First-principles data

We ran HSE06 on r2SCAN geometries on an O atom (bonded to 4 Zn; 3.71 Å from the defect) at interstitial H (charge -1; as a hydroxyl; nearest metals Zn at 2.3 Å, Zn at 2.5 Å, Ga at 2.6 Å, Zn at 2.6 Å and Ga at 2.7 Å) in InGaZnO<sub>4</sub> in the amorphous phase (remark: such values missed their lab check; a learned potential made the glass; metals trap two of the electrons, and in HSE06 such forms are almost never as stable as charge +1) and found that its nuclear quadrupole coupling constant C_Q of ¹⁷O is -1.96 MHz.
When Ga on N's site in wurtzite GaN (space group P63mc) (net spin 1 μB at charge +3 and 2 μB at charge +2, in a metastable form at charge +2) is calculated with HISS (remark: one charge is never the lowest (negative U); one vibration describes it poorly; other motions may carry the capture; such barriers missed their lab check, and real ones can be far lower), the ΔE<sub>b</sub> for h⁺ capture (Marcus), initial charge state +2 is 0.00 eV.
When single hydrogen atom at an oxygen vacancy site in amorphous In-Ga-Zn oxide, cation ratio In:Ga:Zn = 2:3:1 (averaged over sites) is calculated with HSE06 (relaxed in HSE06) + transition-state theory with r2SCAN prefactors (remark: a learned potential made the glass; not checked against measurements; in r2SCAN it would probably ionise first at some sites), the log10 of the rate in Hz at 100 °C for the lowest-barrier hop that takes H off a metal and into a hydroxyl, charge +1 is -3.3, the log10 of the rate in Hz at 250 °C for the lowest-barrier hop that takes H off a metal and into a hydroxyl, charge +1 is 1.4 and the log10 of the rate in Hz at 400 °C for the lowest-barrier hop that takes H off a metal and into a hydroxyl, charge +1 is 4.0.
We ran ωB97X-D3(BJ) on gaseous SnOF⁻ (singlet, anion of: fluorooxotin) and found that its r(Sn-O) is 1.858 Å, its r(Sn-F) is 2.045 Å and its F–Sn–O interatomic angle is 104 degrees.
We ran B3LYP-D4/C-PCM with no outer waters on [Ni(NH<sub>3</sub>)<sub>3</sub>(OH)(H<sub>2</sub>O)<sub>2</sub>]⁺ in aqueous solution (spin-1 octahedral complex) and found that its harmonic frequency of the highest-energy normal mode is 3825 cm^-1.
When vacancy-mediated migration of tantalum in tetragonal Ti<sub>2</sub>N (space group P4<sub>2</sub>/mnm) (Ti-substitutional, in a pair with V_Ti, rich limits at Δμ<sub>i</sub> = 0 or zero vacancy formation energy, whichever is reached first, without other compounds) is calculated with PBEsol on r2SCAN geometries (remark: the same calculation in r2SCAN missed its lab check; diffusion in real samples may be far faster), the activation energy of diffusion with equilibrium vacancies, Ti-rich is 7.00 eV and the activation energy of diffusion with equilibrium vacancies, N-rich is 4.79 eV.
We ran r2SCAN + T-matrix and Boltzmann transport on Mn on Mg's site in MgO (space group Fm-3m) (neutral, 5 unpaired electrons, 1e20 defects/cm³) (remark: this method missed its lab check; leaves out scattering by the defect's spin or reorientation) and found that its average inverse relaxation time for phonon-defect scattering at 2 THz (mass term only) is 0.17 ns⁻¹, its average inverse relaxation time for phonon-defect scattering at 3 THz (mass term only) is 1.1 ns⁻¹, its average inverse relaxation time for phonon-defect scattering at 4 THz (mass term only) is 5.6 ns⁻¹, its average inverse relaxation time for phonon-defect scattering at 6 THz (mass term only) is 110 ns⁻¹, its average inverse relaxation time for phonon-defect scattering at 8 THz (mass term only) is 43 ns⁻¹ and its average inverse relaxation time for phonon-defect scattering at 12 THz (mass term only) is 17 ns⁻¹.
When lone aluminum atom on a free-standing one-layer 1T-HfSe<sub>2</sub> membrane with one missing Se atom in the top face is calculated with r2SCAN+rVV10 (remark: this method missed its lab check), the E<sub>bind</sub> at the most favourable binding site, free-atom reference, positive when bound is 2.63 eV, the saddle-point energy for passing through, measured from the free-atom limit is -1.03 eV, the formation energy at the most stable site, referenced to bulk Al is 1.10 eV, the transition-state energy for passing through the sheet, relative to bulk Al is 2.70 eV, the energy change from an adatom on the pristine sheet to the most stable site is -0.37 eV and the E<sub>TS</sub> for penetration vs. adatom on the pristine sheet is 1.24 eV.
When the third transition state in the aqueous cleavage of the Ge-Ge bond of Ge(OH)3-GeH3 (a cluster model of germanium) by water (3 further explicit waters, in pure water, associative path; at this point: 2 H transfers) is calculated with ωB97M-V/SMD//B3LYP-D4, the IAO partial charge of the central Ge is 1.76 e and the IAO charge on the leaving Ge is -0.12 e.
When AlH surface species on an Al<sub>3</sub>Ta(110) slab with aluminum termination is calculated with rev-vdW-DF2, the minimum Al-Al bond length between adsorbate and surface is 2.69 Å, the shortest H–Al bond length between adsorbate and surface is 1.73 Å and the Al–H bond distance in the adsorbate is 1.89 Å.
When manganese cluster containing 2 atoms, supported on copper(111) (putative global minimum, unreacted with the surface) is calculated with RPBE (remark: the same calculation in r2SCAN+rVV10 missed its lab check), the cluster binding energy per atom vs. separated adatoms on the surface (positive = bound) is 0.02 eV, the detachment energy of one atom to an isolated adatom is 0.05 eV and the binding energy per atom relative to free atoms (positive = bound) is 2.07 eV.
When a single Cu adatom at a B step (with a triangular microfacet) of Ir(111) is calculated with transition-state theory on PBEsol with r2SCAN+rVV10's prefactor (remark: the same calculation in r2SCAN+rVV10 missed its lab check on barriers), the on-terrace surface-diffusion hopping rate per path at 25 °C is 3.2e+09 s⁻¹, the on-terrace surface-diffusion hopping rate per path at 100 °C is 1.2e+10 s⁻¹ and the on-terrace surface-diffusion hopping rate per path at 250 °C is 5.3e+10 s⁻¹.
When the gas-phase reaction SnCl(OiPr)3 → SnCl(OiPr)2 + OiPr is calculated with PBE0-D3(BJ), the r(Sn-O), leaving ligand, reactant geometry is 1.944 Å, the total WMBO to the leaving ligand is 0.75, the relaxed force constant of the breaking bond is 327 N/m, the sum of Bader atomic charges over the leaving ligand in the reactant is -0.59 e and the electronic bond dissociation energy without fragment relaxation is 324 kJ mol⁻¹.
We ran r2SCAN+rVV10 on one Kr atom in ZrO<sub>2</sub> glass (most favorable site in one cell, center to nearest glass atom 2.1 Å before insertion, shortest contact after insertion 2.70 Å for Kr–O, no thermal motion) (remark: a learned potential made the glass; bonds of the glass change) and found that its q<sub>Bader</sub>(Kr) is -0.01 e, its displacement of the most displaced atom of the amorphous host is 0.69 Å and its energy cost of deforming the glass is 0.76 eV.
We ran PBE0-D3(BJ)//ωB97X-D3(BJ) on the gas-phase dissociative ionization e⁻ + TeCl(NHMe) → Te(NHMe) + Cl⁺ + 2 e⁻ (remark: not checked against measurements) and found that its thermochemical threshold E<sub>th</sub>(0 K) is 15.75 eV.
When the gas-phase dissociative electron attachment e⁻ + AlH2Me → AlH2 + CH3⁻ is calculated with B2GP-PLYP-D3(BJ)//ωB97X-D3(BJ) (remark: not checked against measurements), the thermochemical threshold E<sub>th</sub>(0 K) is 3.48 eV.
We ran PBEsol on the coincidence interface of Rh(111) with Ti(0001) (16:13 lattice match, 13.9° rotation, strains of 1.6% and 1.6% in Ti) (remark: not checked against measurements; an idealized interface) and found that its cleavage energy within the Rh, with the interfacial Rh layer remaining attached is 3.63 J/m².
We ran ωB97M-V/SMD//B3LYP-D4 with 12 explicit outer waters and a learned potential's vibrations on the aqueous conversion of [Sn(HPO4)(H2O)3] (seesaw, singlet, ligand bound by 1 phosphoryl O, protonated at phosphoryl O) to [Sn(H2PO4)(OH)(H2O)3] (square pyramidal, singlet, ligand bound by 1 phosphoryl O, protonated at phosphoryl O ×2) (balanced by liquid water; ligand, in any protonation state: phosphate) (remark: not checked against measurements; unsure by about 10 kJ/mol) and found that its standard free energy change ΔG° at 25 °C is 12.0 kJ mol⁻¹.
When the gas-phase dissociative electron attachment e⁻ + [AlH3]2 → AlH3⁻ + AlH3 is calculated with CCSD(T)//ωB97X-D3(BJ) (remark: not checked against measurements), the thermochemical threshold E<sub>th</sub>(0 K) is 1.08 eV.
We ran r2SCAN-D4/SMD//B3LYP-D4 with 12 explicit outer waters on the aqueous half-reaction [MoOF5]²⁻ + H⁺ + e⁻ ⇌ [MoF5(OH)]²⁻ (remark: the method's mean absolute error on like measurements is 0.30 V) and found that its standard reduction potential E° versus the standard hydrogen electrode is -0.52 V.
We ran r²SCAN on an O atom (bonded to 3 Ga; 2.98 Å from the defect) at an O vacancy (charge 0; the missing O was bonded to 2 Ga and 1 Zn; nearest metals Ga at 1.5 Å, Ga at 1.6 Å, Zn at 2.1 Å, Zn at 3.4 Å and Ga at 3.5 Å) in amorphous In-Ga-Zn-O (In:Ga:Zn = 1:2:1) (remark: such values missed their lab check; a learned potential made the glass) and found that its nuclear quadrupole coupling constant C_Q of ¹⁷O is 4.38 MHz and its quadrupolar asymmetry is 0.32.
We ran ωB97X-D3(BJ) on gaseous H3PO4 (name: phosphoric acid) and found that its shortest bond distance r(P–O) is 1.462 Å, its maximum P–O bond length is 1.588 Å and its length of the O–H bond is 0.964 Å.
When InP (space group F-43m) doped with 3.1×10²⁰ cm⁻³ O occupying 1.56% of the P sublattice (ordered doping with neutral centers, lattice parameters constrained to undoped r2SCAN+rVV10 values, excluding spin-orbit coupling) is calculated with r²SCAN (remark: not checked against measurements; its carriers are neither clearly free nor bound; the conduction band edge is ill-defined), the shift with doping of the lowest-lying state of the split conduction band minimum (CBM) is -0.608 eV, the spectral weight of the lowest sublevel of the split CBM is 38 %, the doping-induced shift of the second-lowest level of the split conduction band edge is 0.251 eV and the Bloch spectral weight of the next-to-lowest level of the split CB edge is 59 %.
We ran r²SCAN on the P63mc phase of ZnO incorporating 2.6×10²¹ Y atoms per cm³ in place of 6.25% of its Zn atoms (periodically repeated neutral dopants, lattice constants fixed at the undoped r2SCAN values, no SOC) (remark: not checked against measurements) and found that its zone-folding-corrected Fermi velocity ratio v<sub>F</sub>(doped)/v<sub>F</sub>(undoped band) is 1, its spectral weight retained by the unfolded band at E<sub>F</sub> is 93 %, its Y-derived fraction of the band at the Fermi level E<sub>F</sub> is 3.3 % and its pre-doping band weight on the replaced atom at E<sub>F</sub> is 2.6 %.